First-principles data

According to DFT (r2SCAN), Sc<sub>4</sub>GeC<sub>2</sub>As in P-6m2 has an absorption of a small sphere in water (400 to 700 nm) of 21 μm²/μm³ and an absorption of a small sphere in water (700 to 1350 nm) of 6.1 μm²/μm³.
According to DFT (r2SCAN), Ca<sub>2</sub>Pt<sub>3</sub>AgSi<sub>4</sub> in P-4m2 has an absorption of a small sphere in water (400 to 700 nm) of 31 μm²/μm³ and an absorption of a small sphere in water (700 to 1350 nm) of 4.6 μm²/μm³.
According to DFT (r2SCAN), HfZr<sub>2</sub>Ni<sub>2</sub>AuZn<sub>3</sub> in Amm2 has an absorption of a small sphere in water (400 to 700 nm) of 13 μm²/μm³ and an absorption of a small sphere in water (700 to 1350 nm) of 5.2 μm²/μm³.
According to DFT (r2SCAN), Ni<sub>2</sub>PtAl in I-4m2 has an absorption of a small sphere in water (400 to 700 nm) of 16 μm²/μm³ and an absorption of a small sphere in water (700 to 1350 nm) of 4.3 μm²/μm³.
According to DFT (r2SCAN), HfZrCo<sub>2</sub> in Fm-3m has an absorption of a small sphere in water (400 to 700 nm) of 10 μm²/μm³ and an absorption of a small sphere in water (700 to 1350 nm) of 7.6 μm²/μm³.
At the DFT (r2SCAN) level, LaCoRhAs2 in P4/nmm shows an absorption of a small sphere in water (400 to 700 nm) of 17 μm²/μm³ and an absorption of a small sphere in water (700 to 1350 nm) of 8.5 μm²/μm³.
At the DFT (r2SCAN) level, Sr<sub>2</sub>Pd<sub>4</sub>In<sub>3</sub> in Cmce shows an absorption of a small sphere in water (400 to 700 nm) of 28 μm²/μm³ and an absorption of a small sphere in water (700 to 1350 nm) of 5.0 μm²/μm³.
According to DFT (r2SCAN), La<sub>6</sub>C<sub>2</sub>NCl<sub>3</sub> in C2/m has an absorption of a small sphere in water (400 to 700 nm) of 15 μm²/μm³ and an absorption of a small sphere in water (700 to 1350 nm) of 16 μm²/μm³.